First-principles data

[DFT (r2SCAN)] Mn7ZnO12 [R-3, No. 148]: magnetization M = 1.35 Bohr magnetons per atom
[PBE+D3(BJ)] Ti2VS2Se4 [P3m1, No. 156]: volume per atom = 19.1 Å^3/atom